{"compound": "GaAlCO", "space_group": "R3m", "system": "at p = 5 GPa", "method": "PBEsol", "a-axis lattice constant [Å]": 3.221, "lattice constant c [Å]": 15.34, "ρ_calc [g/cm³]": 4.506, "avg. NN distance rNN [Å]": 1.914, "distance from carbon to the closest atom in its first coordination shell [Å]": 1.903, "longest C–neighbour distance in the first coordination sphere [Å]": 1.903}